Crystal; Symmetry; Functional; Excess of the least direct gap over the band gap by HSE06 with spin-orbit coupling [eV]; Narrowing of HSE06's band gap by spin-orbit coupling [eV]
Sr2AsCl; R-3m; HSE06 with spin-orbit coupling; 0.11; 0.08
double perovskite Ba2MgUO6; -; HSE06 with spin-orbit coupling; 0.01; 0.31
CsInSe2; C2/c; HSE06 with spin-orbit coupling; 0.00; 0.10
Cs2BaSrI6; C2/m; HSE06 with spin-orbit coupling; 0.23; 0.30
CuGaSiSe4; I-4; HSE06 with spin-orbit coupling; 0.00; 0.09
CsSrBi; Pnma; HSE06 with spin-orbit coupling; 0.01; 0.34
LuAgOSe; Ibca; HSE06 with spin-orbit coupling; 0.00; 0.06
Th3P4-type Th3As4; -; HSE06 with spin-orbit coupling; 0.20; 0.16
LiCaAgC4; P1; HSE06 with spin-orbit coupling; 0.18; 0.06
Tl3NbSe4; I-43m; HSE06 with spin-orbit coupling; 0.17; 0.36
wurtz-stannite Li2CdSnS4; -; HSE06 with spin-orbit coupling; 0.00; 0.02
Li2MgSnS4; Pc; HSE06 with spin-orbit coupling; 0.00; 0.02
LiNbI2Br4; C2; HSE06 with spin-orbit coupling; 0.02; 0.15
SrAgAs; P63/mmc; HSE06 with spin-orbit coupling; 0.00; 0.06
Rb2CuAuBr6; I4/mmm; HSE06 with spin-orbit coupling; 0.07; -0.03
RbAuCl2; C2/m; HSE06 with spin-orbit coupling; 0.61; 0.16
MgPo; P4_2/mnm; HSE06 with spin-orbit coupling; 0.00; 0.77
monoclinic K2SnBr6; -; HSE06 with spin-orbit coupling; 0.00; 0.08
hexagonal Bi2Ge2Te5; -; HSE06 with spin-orbit coupling; 0.00; 0.84
ZnGaAsTe; R3m; HSE06 with spin-orbit coupling; 0.00; 0.26
MgSnP2; I-42d; HSE06 with spin-orbit coupling; 0.00; 0.01
Tl3TaTe4; I-43m; HSE06 with spin-orbit coupling; 0.17; 0.32
pyrite-type CdS2; -; HSE06 with spin-orbit coupling; 0.28; 0.00
LiBiTe2; Fd-3m; HSE06 with spin-orbit coupling; 0.31; 0.90